First-principles data

Cs2La2Bi2Se (I4/mmm) by DFT (r2SCAN) -> theoretical band gap 0.00 eV
α-ZrSi (Pnma), (110) surface, 8.3 Å film by hybrid DFT (HSE06) -> density of states within about 0.2 eV of the Fermi level 0.366 states/eV per atom
delafossite AgAlO2 (R-3m), Mo substituting for Al, 1 in 7 by hybrid DFT (HSE06) -> lattice constant a 2.938 Å, lattice constant c 18.36 Å, mean distance from the doped site to its 6 nearest neighbours 2.090 Å, change in volume per atom 3.615 %
tetragonal Ta4Mo (I4/mmm), (001) surface, 8.2 Å film by r2SCAN+SOC -> theoretical band gap 0.00 eV
tetragonal Ti3InAl2 (P4/mmm) by PET-OMat-S (machine-learned potential) -> formation energy -0.33 eV per atom
Ir2Co (I4/mmm), (001) surface, 10.9 Å film by hybrid DFT (HSE06) -> work function 5.21 eV
Y2Mo2Ge2C, (100) film, about 9 Å thick (on the ordered crystal's own axes), with Cr for the outermost Mo by DFT (r2SCAN) -> net magnetic moment 0.69 μB per atom
tetragonal FeIr2Rh (I4/mmm) by PBEsol+DMFT -> largest lasting moment of a d shell in the paramagnet 1.934 μB, largest instantaneous moment of a d shell 2.469 μB
Ti3CrRu4 (P4/mmm) by DFT (PBEsol) -> density of states within about 0.4 eV of the Fermi level 0.725 states/eV per atom, spin polarisation near the Fermi level 52.87 %, largest spin moment on one atom 1.837 μB
monoclinic La2W3O12 (C2/c), Cu incorporated on the W sublattice (4-fold site), 1 in 6 by hybrid DFT (HSE06) -> theoretical widest gap near the Fermi level 3.463 eV, theoretical gap between filled and empty levels 3.463 eV, net spin moment of the cell 1 μB, largest spin moment on one atom 0.721 μB
ordered GaSe0.5S0.5, I incorporated on the Se sublattice in a sheet, 1 in 8 by DFT (LDA) (remark: doubtful) -> ionization potential 4.40 eV
orthorhombic Ti5Ge (Cmmm), (010) surface, 12.7 Å film by hybrid DFT (HSE06) -> density of states within about 0.2 eV of the Fermi level 0.846 states/eV per atom
monoclinic LiRuO3 (P21/m) by MACE-MPA-0 (machine-learned potential) (remark: doubtful: it relaxed to a cell whose proportions differ from the given one's by over 8%) -> lowest optical phonon at the zone centre (negative if imaginary) 63.30 cm⁻¹
monoclinic Ca2LaTaO6 (C2/m) by vdW-DF-C09 (remark: doubtful: it includes the strain energy of another functional's geometry) -> formation energy -3.39 eV per atom
rhombohedral AuGaS2 (R-3m), (11-20) surface, 5.4 Å film by optPBE-vdW (remark: doubtful: the cell's symmetry or starting geometry may have kept it from a lower structure) -> electron affinity 4.88 eV
tetragonal Ca2AsH (P4/nmm), (100) surface, 8.7 Å film by DFT (LDA) -> ionization potential 3.21 eV
tetragonal Fe4Pt3Ni (P4/mmm), (110) surface, 3.8 Å film by DFT (LDA) -> net magnetic moment 1.77 μB per atom
scheelite-type LuVO4 (I41/a), Se incorporated on the O sublattice, 12.5% Se by hybrid DFT (HSE06) -> theoretical widest gap near the Fermi level 2.485 eV, theoretical gap between filled and empty levels 2.485 eV [observed: undoped LuVO4 (I41/amd): band gap 3.8 eV (single crystal)]
Ca2Ag (P-62m), (10-10) surface, 21.2 Å film by r2SCAN+SOC (remark: doubtful) -> density of states within about 0.2 eV of the Fermi level 0.757 states/eV per atom
orthorhombic Sn3TeO4Br2 (Amm2) by MS0 -> mean electron effective mass 0.33 electron masses
ScHf5C6, (010)-oriented film, about 10 Å thick ({110} on the underlying cubic axes) by hybrid DFT (HSE06) -> work function 3.73 eV
tetragonal Hf2SiAsTe2 (P-4m2), 2D sheet, 2 layers by rVV10 (remark: doubtful) -> cleavage energy 0.46 J/m²
rhombohedral SnSi6C7 (R3), N incorporated on the C sublattice (next to 3 Si), 4.76% N by GFN1-xTB (tight binding) -> theoretical widest gap near the Fermi level 1.937 eV, theoretical gap between filled and empty levels 0.000 eV
tetragonal CoRhNi4Si6 (I4/mmm) by DFT (r2SCAN) -> density 6.978 g/cm³, mean distance to the nearest neighbour 2.427 Å, lattice constant a 4.024 Å, lattice constant c 16.61 Å, mean distance from Co to its 8 nearest neighbours 2.470 Å, mean distance from Rh to its 8 nearest neighbours 2.470 Å
monoclinic ordered Cs2Cd0.5Zn0.5Pb (C2/m), neutral Cd vacancy defect, 32-atom cell by HISS (remark: doubtful) -> theoretical widest gap near the Fermi level 0.278 eV, theoretical gap between filled and empty levels 0.278 eV
TaCr2 (Fd-3m), Pt substituting for Ta, 1 in 8 by optB88-vdW (remark: doubtful: it includes the strain energy of another functional's geometry) -> substitution energy -0.10 eV
orthorhombic VCrB2 (Amm2), Mo incorporated on the vanadium sublattice, 1 in 7 by rev-vdW-DF2 (remark: doubtful: it includes the strain energy of another functional's geometry) -> substitution energy 0.98 eV
monoclinic InAl2BP4 (Pm), Si incorporated on the P sublattice (site 4 of 4), 1 in 16 by DFT (PBEsol) -> substitution energy 0.93 eV
orthorhombic ordered Hf0.5Zr0.5N (Pmmn) by DFT (PBEsol) -> bulk modulus 279 GPa
hexagonal ScPt2Zn (P63/mmc) by DFT (r2SCAN) -> density of states within about 0.4 eV of the Fermi level 0.387 states/eV per atom
triclinic Pt4Pd5In4 (P-1), Ga incorporated on the In sublattice, 1 in 8 by DFT (r2SCAN) -> lattice constant a 4.088 Å, lattice constant b 7.470 Å, lattice constant c 7.485 Å, mean distance from the doped site to its 12 nearest neighbours 2.834 Å, change in volume per atom -1.033 %
hexagonal CaRh3Ge2 (P6/mmm) by hybrid DFT (HSE06) -> theoretical band gap 0.00 eV